bare Cu(100), reaction Ru(EtCp)2 → C14H17Ru* + H* (by C-H scission; Ru(EtCp)2 = bis(ethylcyclopentadienyl)ruthenium) at a full inhibitor layer of butanethiol (bound by BuSH → C4H9S* + ½ H2; 5.9 per nm²), less one molecule per cell,, 1.01 nm² cell | optB88-vdW//r²SCAN+rVV10 (remark: not checked against measurements; a higher saddle may lie on the way; the reference layer relaxed to a lower form) | TS energy relative to separated reactants 1.47 eV | ΔETS, inhibited minus uninhibited surface, each at its best site 1.34 eV
TiN (100), bare, reaction Ru(EtCp)(NC4H4) → Ru(EtCp)* + NC4H4* (Ru(EtCp)(NC4H4) = (ethylcyclopentadienyl)(pyrrolyl)ruthenium) at a full inhibitor layer of acetylacetone (enol) (bound by Hacac → C5H7O2* + ½ H2; 3.4 per nm²), A = 1.78 nm² per cell | r²SCAN+rVV10 (remark: not checked against measurements; a surface atom is drawn up, over an unknown barrier; from a constrained structure, not a true saddle; its electronic state is in doubt) | energy barrier with respect to the adsorbed state 6.55 eV
amorphous Al2O3 with 7.2 OH per nm², reaction MoCl5 → MoCl4* + Cl* at a full inhibitor layer of octylphosphonic acid (bound by OctPO3H2 → OctPO3H2*; 4.5 per nm²), 1.11 nm² cell, gas at 10 Pa | transition-state theory on HSE06-D3(BJ)//r²SCAN+rVV10 (remark: not checked against measurements; from a constrained structure, not a true saddle; one patch of a glass that a learned potential made; the final products' energy is unknown; the reference layer relaxed to a lower form; the slab has a lower form; with estimated vibrations) | log10 of the net rate per site in s⁻¹ at 250 °C, for this reaction in the absence of competing ones -46.5 | log10 of the net rate per site in s⁻¹ at 400 °C, for this reaction in the absence of competing ones -36.7 | log10 of the net rate per site in s⁻¹ at 550 °C, for this reaction in the absence of competing ones -30.4
clean Mo(110) surface, reaction CHO2* + H2 → HCOOH + H* at a full inhibitor layer of HCOOH (bound by HCOOH → CHO2* + ½ H2; 7.2 per nm²), 1.54 nm² periodic slab, gas held at 10 Pa | transition-state theory on optB88-vdW//r²SCAN+rVV10 (remark: r2SCAN+rVV10 missed its lab check on layers' densities and losses) | Arrhenius activation energy for product desorption into the gas phase at 250 °C 1.07 eV | common logarithm of k_des in s⁻¹ for the volatile product at 250 °C 6.7
bare Ru(0001), tris(acetylacetonato)rhodium adsorbed on a full inhibitor layer of aniline (bound by aniline → C6H6N* + ½ H2; 1.9 per nm²), 1.57 nm² cell | transition-state theory on optB88-vdW//r²SCAN+rVV10 (remark: not checked against measurements; with estimated vibrations) | Arrhenius desorption activation energy of the intact molecule at 250 °C 1.06 eV | base-10 logarithm of the rate constant for desorption of the intact molecule in s⁻¹ at 150 °C 6.2 | base-10 logarithm of the rate constant for desorption of the intact molecule in s⁻¹ at 250 °C 8.6 | base-10 logarithm of the rate constant for desorption of the intact molecule in s⁻¹ at 350 °C 10.2
β-Si3N4(0001) surface with 6.0 Cl atoms and 6.0 NH groups per nm², reaction MoF6 → MoF5(Cl)* + F* (in which the surface's Si-Cl bond parts, with what it took from the surface in brackets), 1.50 nm² periodic slab, gas held at 10 Pa | transition-state theory on HSE06-D3(BJ)//r²SCAN+rVV10 (remark: r2SCAN+rVV10 missed its lab check on sticking probabilities) | Arrhenius parameter Ea for the rate constant from the adsorbed state at 250 °C 1.87 eV | log10 of the forward rate constant from the adsorbed state (s⁻¹) at 250 °C -7.1 | log10 of the probability of reaction per gas-surface collision at 250 °C -20.7
4H-SiC(0001) slab with every top-layer silicon atom terminated by one hydrogen atom, reaction Si-H* + MoCl5 → Si-Cl* + MoHCl4, 0.98 nm² periodic slab, gas held at 10 Pa | transition-state theory on HSE06-D3(BJ)//r²SCAN+rVV10 (remark: r2SCAN+rVV10 missed its lab check on sticking probabilities; on the hexagonally stacked one of this polytype's two terraces) | log10 of the net rate per site in s⁻¹ at 150 °C, for this reaction in the absence of competing ones -9.7 | log10 of the net rate per site in s⁻¹ at 250 °C, for this reaction in the absence of competing ones -8.0 | log10 of the net rate per site in s⁻¹ at 350 °C, for this reaction in the absence of competing ones -6.8 | log10 of the net rate per site in s⁻¹ at 450 °C, for this reaction in the absence of competing ones -5.9
clean W(110) surface, reaction Y(MeCp)3 → C18H20Y* + H* (by C-H scission; Y(MeCp)3 = tris(methylcyclopentadienyl)yttrium) at a full inhibitor layer of aniline (bound by aniline → C6H6N* + ½ H2; 2.7 per nm²), less one molecule per cell,, 1.48 nm² periodic slab, gas held at 10 Pa | transition-state theory on optB88-vdW//r²SCAN+rVV10 (remark: not checked against measurements; an unconfirmed saddle; with estimated vibrations) | Arrhenius parameter Ea for the rate constant from the adsorbed state at 250 °C 0.49 eV | log10 of the forward rate constant from the adsorbed state (s⁻¹) at 250 °C 8.4 | log10(k_−1/s⁻¹) for the reverse step at 250 °C 5.7 | log10 of the probability of reaction per gas-surface collision at 250 °C 0.0
bare CoSi2(111), ending in a Si-Co-Si trilayer, aniline adsorbed, 1.10 nm² cell, gas at 10 Pa | transition-state theory on optB88-vdW//r²SCAN+rVV10 (remark: not checked against measurements) | base-10 logarithm of the equilibrium fractional coverage of the intact adsorbate at 250 °C, without reactions -4.3
bare Co(0001), reaction Hf(NMe2)4 → C8H23HfN4* + H* (by C-H scission; Hf(NMe2)4 = tetrakis(dimethylamido)hafnium) at a full inhibitor layer of butylphosphonic acid (bound by BuPO3H2 → PC4H10O3* + ½ H2; 5.4 per nm²), less one molecule per cell,, 1.47 nm² cell, gas at 10 Pa | transition-state theory on rev-vdW-DF2//r²SCAN+rVV10 (remark: not checked against measurements; from a constrained structure, not a true saddle; with estimated vibrations) | log10 of the forward rate constant from the adsorbed state (s⁻¹) at 250 °C -33.0
bare TaN(100), cubic phase, distorted, reaction Ru(acac)3 → Ru(acac)2* + acac* (Ru(acac)3 = tris(acetylacetonato)ruthenium), 1.54 nm² periodic slab, gas held at 10 Pa | transition-state theory on rev-vdW-DF2//r²SCAN+rVV10 (remark: this method missed its lab check on sticking probabilities; a structure isn't fully relaxed; from a constrained structure, not a true saddle; its electronic state is in doubt; the ideal slab's distortion is peculiar to this cell; with estimated vibrations) | log10 of the probability of reaction per gas-surface collision at 250 °C 0.0
Si(100)-(2×1) with two H per dimer, one on each dimer atom, reaction Hf(OiPr)4 → HfC12H28O4(H)* (in which the surface's Si-H bond parts, with what it took from the surface in brackets; Hf(OiPr)4 = tetraisopropoxohafnium), 2.36 nm² periodic slab, gas held at 10 Pa | transition-state theory on HSE06-D3(BJ)//r²SCAN+rVV10 (remark: r2SCAN+rVV10 missed its lab check on sticking probabilities; with estimated vibrations) | log10 of the forward rate constant from the adsorbed state (s⁻¹) at 250 °C 2.3
a-HfO2 with an OH site density of 6.7 sites/nm², reaction O-H* + Hf(NMe2)4 → O-Hf(NMe2)3* + HNMe2 (Hf(NMe2)4 = tetrakis(dimethylamido)hafnium) at a full inhibitor layer of imidazole (bound by imidazole + OH* → C3H3N2* + H2O; 3.3 per nm²), less one molecule per cell,, A = 1.19 nm² per cell | r²SCAN+rVV10 (remark: not checked against measurements; from a constrained structure, not a true saddle; one patch of a glass that a learned potential made) | TS energy relative to separated reactants -1.22 eV | energy barrier with respect to the adsorbed state 0.05 eV | ΔETS, inhibited minus uninhibited surface, each at its best site 0.84 eV
bare Ru(0001) versus hydroxylated monoclinic HfO2(-111), with 2.3 terminal OH and 2.3 bridging OH per nm², initial uptake of tricarbonyl(2,3-dimethylbutadiene)ruthenium with no inhibitor, precursor at 10 Pa | transition-state theory on optB88-vdW//r²SCAN+rVV10 (no better than guessing on published processes) (remark: r2SCAN+rVV10 missed its lab check on sticking probabilities; first steps on ideal surfaces, not a film's selectivity; the limits are for a further step that takes 1 s or no time; this approach missed its lab check on selectivity; uptake on Ru(0001) may be too high) | lower limit of log10 of the uptake rate on Ru(0001) over that on crystalline HfO2 (150 °C) 4.6 | lower limit of log10 of the uptake rate on Ru(0001) over that on crystalline HfO2 (250 °C) 5.1 | lower limit of log10 of the uptake rate on Ru(0001) over that on crystalline HfO2 (350 °C) 5.4 | upper limit of log10 of the uptake rate on Ru(0001) over that on crystalline HfO2 (150 °C) 10.6 | upper limit of log10 of the uptake rate on Ru(0001) over that on crystalline HfO2 (250 °C) 9.6 | upper limit of log10 of the uptake rate on Ru(0001) over that on crystalline HfO2 (350 °C) 8.9
rutile SnO2(110) with 4.7 nm⁻² terminal OH and 4.7 nm⁻² bridging OH, reaction Ru(tmm)(CO)3 → Ru(tmm)(CO)2* + CO (Ru(tmm)(CO)3 = tricarbonyl(trimethylenemethane)ruthenium), A = 1.29 nm² per cell | r²SCAN+rVV10 (remark: this method missed its lab check on barriers; sensitive to the slab's thickness) | energy barrier with respect to the adsorbed state 1.66 eV | TS energy relative to separated reactants 1.10 eV
a-SiO2 with an OH site density of 4.1 sites/nm², reaction O-H* + Ru(EtCp)(NC4H4) → O-Ru(EtCp)* + pyrrole (Ru(EtCp)(NC4H4) = (ethylcyclopentadienyl)(pyrrolyl)ruthenium) at a full inhibitor layer of (dimethylamino)trimethylsilane (bound by SiMe3(NMe2) + H* → SiC3H9* + C2H7N; 2.8 per nm²), less one molecule per cell,, 1.45 nm² periodic slab, gas held at 10 Pa | transition-state theory on ωB97M-V//r²SCAN+rVV10 (remark: not checked against measurements; one patch of a glass that a learned potential made; the slab has a lower form; with estimated vibrations) | Arrhenius activation energy for product desorption into the gas phase at 250 °C 1.19 eV | common logarithm of k_des in s⁻¹ for the volatile product at 250 °C 6.3